| crystal | case | functional | remark | result |
|---|---|---|---|---|
| nitrogen transfer from adsorbed CH2N to the Si-terminated (10-11) surface of hexagonal MoSi2 to form adsorbed CH2 | - | harmonic transition-state theory on rev-vdW-DF2 | this method missed its lab check on barriers | log10(k1/s⁻¹), forward step, T = 200 °C 3.7; log10(k1/s⁻¹), forward step, T = 300 °C 5.4; log10(k1/s⁻¹), forward step, T = 400 °C 6.6; common logarithm of the rate constant of the back reaction in s⁻¹ per site, at 300 °C and unit coverages 3.5 |
| reaction Ti(N(CH3)2)* + H* → Ti* + HN(CH3)2* on Si-terminated TiSi(210) (axes b < c < a) | - | harmonic transition-state theory on RPBE//rev-vdW-DF2 | the saddle is only one stage's, and another may be higher; DFT didn't follow the whole path | log10 of the forward rate constant in s⁻¹ at 200 °C, per site at unit coverages -3.3; log10 of the forward rate constant in s⁻¹ at 300 °C, per site at unit coverages -0.6; log10 of the forward rate constant in s⁻¹ at 400 °C, per site at unit coverages 1.4; common logarithm of the rate constant of the back reaction in s⁻¹ per site, at 300 °C and unit coverages 4.0 |
| reaction O2* → 2 O* on Ni-terminated δ-Ni2Si(100) (axes b < a < c) | - | harmonic transition-state theory on r²SCAN+rVV10//rev-vdW-DF2 | the same calculation in rev-vdW-DF2 missed its lab check on barriers; it probably has a faster way to split | log10(k1/s⁻¹), forward step, T = 200 °C 11.4; log10(k1/s⁻¹), forward step, T = 300 °C 11.7; log10(k1/s⁻¹), forward step, T = 400 °C 12.0; common logarithm of the rate constant of the back reaction in s⁻¹ per site, at 300 °C and unit coverages -21.9; log10 of the reaction probability per incident gas molecule at 300 °C 0.0 |
| reaction Ni(EtCp)* → Ni* + (EtCp)* on Si-terminated NiSi2(111) | - | harmonic transition-state theory on RPBE//rev-vdW-DF2 | - | log10(k1/s⁻¹), forward step, T = 200 °C 5.9; log10(k1/s⁻¹), forward step, T = 300 °C 7.2; log10(k1/s⁻¹), forward step, T = 400 °C 8.0; common logarithm of the rate constant of the back reaction in s⁻¹ per site, at 300 °C and unit coverages 8.2 |
| surface reaction Ti(CH3)Cl3* + AlCl2* → Ti(CH3)Cl2* + AlCl3* on the Al-terminated γ-TiAl(110) surface | - | harmonic transition-state theory on RPBE//rev-vdW-DF2 | - | log10 of the forward rate constant in s⁻¹ at 200 °C, per site at unit coverages 7.4; log10 of the forward rate constant in s⁻¹ at 300 °C, per site at unit coverages 8.3; log10 of the forward rate constant in s⁻¹ at 400 °C, per site at unit coverages 8.9 |
| Rh(C2H5)Cl2* dissociation to Rh(C2H4)Cl2* + H* on the RhAl(110) surface exposing both Al and Rh | - | harmonic transition-state theory on optB88-vdW//rev-vdW-DF2 | the same calculation in rev-vdW-DF2 missed its lab check on barriers | log10(k1/s⁻¹), forward step, T = 200 °C 4.9; log10(k1/s⁻¹), forward step, T = 300 °C 6.4; log10(k1/s⁻¹), forward step, T = 400 °C 7.4; common logarithm of the rate constant of the back reaction in s⁻¹ per site, at 300 °C and unit coverages 4.4 |
| Mo(OH)* → MoO* + H* on Mo(111) | - | harmonic transition-state theory on r²SCAN+rVV10//rev-vdW-DF2 | the same calculation in rev-vdW-DF2 missed its lab check on barriers | log10(k1/s⁻¹), forward step, T = 200 °C 3.1; log10(k1/s⁻¹), forward step, T = 300 °C 4.8; log10(k1/s⁻¹), forward step, T = 400 °C 6.0; common logarithm of the rate constant of the back reaction in s⁻¹ per site, at 300 °C and unit coverages -0.5 |
| reaction Ti(N(CH3)2)* → Ti* + N(CH3)2* on Si/Ti-terminated C54-TiSi2(131) (axes a < b < c) | - | harmonic transition-state theory on RPBE//rev-vdW-DF2 | - | log10(k1/s⁻¹), forward step, T = 200 °C 0.7; log10(k1/s⁻¹), forward step, T = 300 °C 2.9; log10(k1/s⁻¹), forward step, T = 400 °C 4.3; common logarithm of the rate constant of the back reaction in s⁻¹ per site, at 300 °C and unit coverages 6.6 |
| the reaction TaCl4* → TaCl3* + Cl* on N-terminated ε-TaN(10-11) | - | harmonic transition-state theory on optB88-vdW//rev-vdW-DF2 | the same calculation in rev-vdW-DF2 missed its lab check on barriers | log10(k1/s⁻¹), forward step, T = 200 °C 10.7; log10(k1/s⁻¹), forward step, T = 300 °C 11.1; log10(k1/s⁻¹), forward step, T = 400 °C 11.3; common logarithm of the rate constant of the back reaction in s⁻¹ per site, at 300 °C and unit coverages 4.2 |
| fragmentation of adsorbed Al(C2H5)Br into AlBr and C2H5 adspecies on Al-terminated Al3Ti(110) | - | harmonic transition-state theory on optB88-vdW//rev-vdW-DF2 | the same calculation in rev-vdW-DF2 missed its lab check on barriers | log10(k1/s⁻¹), forward step, T = 200 °C 7.8; log10(k1/s⁻¹), forward step, T = 300 °C 8.6; log10(k1/s⁻¹), forward step, T = 400 °C 9.1; common logarithm of the rate constant of the back reaction in s⁻¹ per site, at 300 °C and unit coverages 12.3 |
| CH3CH2C(O)CHCHCHCH* → CH3CHC(O)CHCHCHCH* + H* on Rh(111) | - | harmonic transition-state theory on rev-vdW-DF2 | this method missed its lab check on barriers | log10(k1/s⁻¹), forward step, T = 200 °C 10.6; log10(k1/s⁻¹), forward step, T = 300 °C 11.0; log10(k1/s⁻¹), forward step, T = 400 °C 11.2; common logarithm of the rate constant of the back reaction in s⁻¹ per site, at 300 °C and unit coverages 6.5 |
| surface reaction cyclo[C(CHCH2)CHCHCHCHCH](ads) → cyclo[C(CHCH)CHCHCHCHCH](ads) + H(ads) on Ru(0001) | - | harmonic transition-state theory on r²SCAN+rVV10//rev-vdW-DF2 | the same calculation in rev-vdW-DF2 missed its lab check on barriers | log10(k1/s⁻¹), forward step, T = 200 °C 8.8; log10(k1/s⁻¹), forward step, T = 300 °C 9.5; log10(k1/s⁻¹), forward step, T = 400 °C 10.1; common logarithm of the rate constant of the back reaction in s⁻¹ per site, at 300 °C and unit coverages 6.4; log10 of the reaction probability per incident gas molecule at 300 °C 0.0 |
| the reaction CH3CH2OH* + N(CH3)2* → HN(CH3)2* + CH3CH2O* on W(110) | - | harmonic transition-state theory on optB88-vdW//rev-vdW-DF2 | the same calculation in rev-vdW-DF2 missed its lab check on barriers | log10 of the forward rate constant in s⁻¹ at 200 °C, per site at unit coverages 8.3; log10 of the forward rate constant in s⁻¹ at 300 °C, per site at unit coverages 9.1; log10 of the forward rate constant in s⁻¹ at 400 °C, per site at unit coverages 9.7; common logarithm of the rate constant of the back reaction in s⁻¹ per site, at 300 °C and unit coverages 3.0 |
| fragmentation of adsorbed SiF3N(CH3)2 into N(CH3)2 and SiF3 adspecies on Si-terminated Mo3Si(110) | - | harmonic transition-state theory on optB88-vdW//rev-vdW-DF2 | the same calculation in rev-vdW-DF2 missed its lab check on barriers; DFT didn't follow the whole path | log10(k1/s⁻¹), forward step, T = 200 °C 7.2; log10(k1/s⁻¹), forward step, T = 300 °C 7.9; log10(k1/s⁻¹), forward step, T = 400 °C 8.4; common logarithm of the rate constant of the back reaction in s⁻¹ per site, at 300 °C and unit coverages 4.5; log10 of the reaction probability per incident gas molecule at 300 °C -3.8 |
| reaction Ir(acac)* → Ir(CH3C(O)CC(CH3)O)* + H* on Ir(111) | acac: acetylacetonate | harmonic transition-state theory on rev-vdW-DF2 | this method missed its lab check on barriers | log10(k1/s⁻¹), forward step, T = 200 °C 5.1; log10(k1/s⁻¹), forward step, T = 300 °C 6.5; log10(k1/s⁻¹), forward step, T = 400 °C 7.6; common logarithm of the rate constant of the back reaction in s⁻¹ per site, at 300 °C and unit coverages 4.0 |
| CH3CHNCH3* dissociation to CH3CNCH3* + H* on the IrAl(110) surface exposing both Al and Ir | - | harmonic transition-state theory on optB88-vdW//rev-vdW-DF2 | the same calculation in rev-vdW-DF2 missed its lab check on barriers | log10(k1/s⁻¹), forward step, T = 200 °C 8.2; log10(k1/s⁻¹), forward step, T = 300 °C 9.2; log10(k1/s⁻¹), forward step, T = 400 °C 9.9; common logarithm of the rate constant of the back reaction in s⁻¹ per site, at 300 °C and unit coverages 2.2; log10 of the reaction probability per incident gas molecule at 300 °C 0.0 |
| reaction tmeda* → CH3N(CH2)CH2CH2N(CH3)CH3* + H* on Ni/Si-terminated NiSi(111) | tmeda: tetramethylethylenediamine | harmonic transition-state theory on optB88-vdW//rev-vdW-DF2 | the same calculation in rev-vdW-DF2 missed its lab check on barriers | log10(k1/s⁻¹), forward step, T = 200 °C 0.2; log10(k1/s⁻¹), forward step, T = 300 °C 2.6; log10(k1/s⁻¹), forward step, T = 400 °C 4.4; common logarithm of the rate constant of the back reaction in s⁻¹ per site, at 300 °C and unit coverages -0.8; log10 of the reaction probability per incident gas molecule at 300 °C -2.0 |
| Ti(NH3)Br4*-to-Ti(HBr)(NH2)Br3* step over the N/Ti-terminated TiN(100) facet | - | harmonic transition-state theory on RPBE//rev-vdW-DF2 | further bonds break past the saddle | log10(k1/s⁻¹), forward step, T = 200 °C -1.7; log10(k1/s⁻¹), forward step, T = 300 °C 0.7; log10(k1/s⁻¹), forward step, T = 400 °C 2.3 |
| reaction Sc(acac)2* + H* → Sc(acac)* + Hacac* on Al/Sc-terminated Al3Sc(111) | Hacac: acetylacetone (enol), acac: acetylacetonate | harmonic transition-state theory on RPBE//rev-vdW-DF2 | the saddle is only one stage's, and another may be higher; the barrier may be too low, as DFT didn't follow the whole path; DFT didn't follow the whole path; the saddle is mainly another motion than the bond's breaking | log10 of the forward rate constant in s⁻¹ at 200 °C, per site at unit coverages -5.2; log10 of the forward rate constant in s⁻¹ at 300 °C, per site at unit coverages -1.8; log10 of the forward rate constant in s⁻¹ at 400 °C, per site at unit coverages 0.6; common logarithm of the rate constant of the back reaction in s⁻¹ per site, at 300 °C and unit coverages 6.2 |
| reaction Cu(hfac)(vtms)* → Cu(vtms)* + hfac* on Al-terminated θ-CuAl2(001) precovered with 5.5 CH3 per nm² | 1.83 nm² cell, hfac: hexafluoroacetylacetonate, vtms: vinyltrimethylsilane, SiC5H12 | harmonic transition-state theory on RPBE//rev-vdW-DF2 | the surface itself rearranges; the layer rearranges into a higher form than its reference, and a lower one may exist; it may split as it lands; may be too fast, as any rise to the separated fragments isn't counted; the reactant is unbound in this method, so this means little | log10(k1/s⁻¹), forward step, T = 200 °C 12.9; log10(k1/s⁻¹), forward step, T = 300 °C 12.9; log10(k1/s⁻¹), forward step, T = 400 °C 12.9 |
| the reaction WOI2* → WOI* + I* on Si-terminated tetragonal WSi2(112) | - | harmonic transition-state theory on optB88-vdW//rev-vdW-DF2 | the same calculation in rev-vdW-DF2 missed its lab check on barriers; the surface itself rearranges; no saddle, as the path falls straight to the products | log10(k1/s⁻¹), forward step, T = 200 °C 13.0; log10(k1/s⁻¹), forward step, T = 300 °C 13.1; log10(k1/s⁻¹), forward step, T = 400 °C 13.1 |
| PH3* decomposition to PH2* + H* over Mo/N-terminated β-Mo2N(001) | - | harmonic transition-state theory on rev-vdW-DF2 | this method missed its lab check on barriers; the saddle is mainly another motion than the bond's breaking | log10(k1/s⁻¹), forward step, T = 200 °C 10.8; log10(k1/s⁻¹), forward step, T = 300 °C 11.0; log10(k1/s⁻¹), forward step, T = 400 °C 11.1; common logarithm of the rate constant of the back reaction in s⁻¹ per site, at 300 °C and unit coverages 2.9; log10 of the reaction probability per incident gas molecule at 300 °C 0.0 |
| reaction Ir(EtCp)* → Ir* + (EtCp)* on Si-terminated IrSi(011) (axes b < a < c) | - | harmonic transition-state theory on RPBE//rev-vdW-DF2 | DFT didn't follow the whole path | log10(k1/s⁻¹), forward step, T = 200 °C -17.8; log10(k1/s⁻¹), forward step, T = 300 °C -12.5; log10(k1/s⁻¹), forward step, T = 400 °C -8.8; common logarithm of the rate constant of the back reaction in s⁻¹ per site, at 300 °C and unit coverages 3.1 |
| the reaction CH3NH* → CH2NH* + H* on Ni(111) | - | harmonic transition-state theory on r²SCAN+rVV10//rev-vdW-DF2 | the same calculation in rev-vdW-DF2 missed its lab check on barriers | log10(k1/s⁻¹), forward step, T = 200 °C 6.7; log10(k1/s⁻¹), forward step, T = 300 °C 7.8; log10(k1/s⁻¹), forward step, T = 400 °C 8.5; common logarithm of the rate constant of the back reaction in s⁻¹ per site, at 300 °C and unit coverages 6.9 |
| the reaction BC* → B* + C* on Al/Ni-terminated NiAl(110) | - | harmonic transition-state theory on optB88-vdW//rev-vdW-DF2 | the same calculation in rev-vdW-DF2 missed its lab check on barriers; the saddle has no imaginary mode on a rigid slab | log10(k1/s⁻¹), forward step, T = 200 °C -0.4; log10(k1/s⁻¹), forward step, T = 300 °C 2.0; log10(k1/s⁻¹), forward step, T = 400 °C 3.6; common logarithm of the rate constant of the back reaction in s⁻¹ per site, at 300 °C and unit coverages 2.4 |
| reaction RuF* + H* → Ru* + HF* on Ru/Si-terminated CsCl-type RuSi(110) | - | harmonic transition-state theory on optB88-vdW//rev-vdW-DF2 | the same calculation in rev-vdW-DF2 missed its lab check on barriers; the saddle is only one stage's, and another may be higher; DFT didn't follow the whole path | log10 of the forward rate constant in s⁻¹ at 200 °C, per site at unit coverages 2.5; log10 of the forward rate constant in s⁻¹ at 300 °C, per site at unit coverages 4.6; log10 of the forward rate constant in s⁻¹ at 400 °C, per site at unit coverages 6.1; common logarithm of the rate constant of the back reaction in s⁻¹ per site, at 300 °C and unit coverages 12.4 |
| the reaction cyclo[C(CH3)(SiH3)CHCHCHCH]* → cyclo[C(CH3)(SiH2)CHCHCHCH]* + H* on Si-terminated PtSi(011) (axes b < a < c) | - | harmonic transition-state theory on RPBE//rev-vdW-DF2 | the barrier may be too low, as DFT didn't follow the whole path | log10(k1/s⁻¹), forward step, T = 200 °C 7.8; log10(k1/s⁻¹), forward step, T = 300 °C 8.5; log10(k1/s⁻¹), forward step, T = 400 °C 9.0; common logarithm of the rate constant of the back reaction in s⁻¹ per site, at 300 °C and unit coverages -0.7; log10 of the reaction probability per incident gas molecule at 300 °C -6.7 |